Computed values

## lanthanum palladium aluminum germanide (La₂Pd₃Al₄Ge) (P4̄m2, No. 115)
DFT-r2SCAN results
reflectance (λ = 450 nm): 54 %
reflectance (λ = 550 nm): 56 %
reflectance (λ = 633 nm): 56 %
reflectance (λ = 650 nm): 56 %

## Y6Ni2Pd (Immm)
DFT-r2SCAN results
reflectance (λ = 450 nm): 50 %
reflectance (λ = 550 nm): 56 %
reflectance (λ = 633 nm): 57 %
reflectance (λ = 650 nm): 57 %

## La2Au3Al4Ge (P-4m2)
DFT-r2SCAN results
reflectance (λ = 450 nm): 53 %
reflectance (λ = 550 nm): 53 %
reflectance (λ = 633 nm): 51 %
reflectance (λ = 650 nm): 51 %

## Sr₂NiO₃Cl (P4/nmm, No. 129)
r²SCAN+U results
reflectance (λ = 450 nm): 11 %
reflectance (λ = 550 nm): 14 %
reflectance (λ = 633 nm): 10 %
reflectance (λ = 650 nm): 9 %